| formula | space group | case | functional | result |
|---|---|---|---|---|
| Y4LuP5 | I4/m | +3% biaxial strain in the (001) plane | PET-OMat-S (machine-learned potential) | energy difference ΔE with respect to the unstrained lattice 24.51 meV per atom; mean biaxial stress (tension positive) 5.397 GPa |
| D03-ordered triiron aluminide | - | +2% biaxial strain in the (111) plane, other dimensions held | DFT-PBEsol | orbital magnetic moment μ_L of the most magnetic species 0.059 μ_B; energy difference ΔE with respect to the unstrained lattice 12.32 meV per atom; mean biaxial stress (tension positive) 8.798 GPa |
| WInO4 | Cmmm | +1% uniaxial strain along [010] | DFT-PBEsol | cell volume per atom 12 Å³ per atom |
| HfZrS2 | Pmma | - | DFT-r2SCAN | density of states within about 0.2 eV of the Fermi energy 0.368 states/eV per atom |
| Ga2Al2NSb3 | P3m1 | on the lattice of Ga2Al2NAs3 | DFT-r2SCAN | density of states within about 0.2 eV of the Fermi energy 0.116 states/eV per atom |
| Mg6Pd4ZnCdSi4 | Cm | - | SevenNet-l3i5 (machine-learned potential) | Hill shear modulus 26.14 GPa; Young's modulus E in the Hill approximation 70.95 GPa; ν_H 0.357; polycrystalline P-wave velocity 4.747 km s⁻¹; v_t (polycrystal) 2.236 km s⁻¹; elastic Debye temperature θ_D 290.8 K |
| Co4Pd3Ni3 | P3m1 | -1% uniaxial strain along [11-20] | BEEF-vdW | calculated energy band gap 0.0 eV |
| In5N2Sb3 | Imm2 | on the lattice of In5N2As3 | DFT-HSE06 | calculated energy band gap 0.0 eV |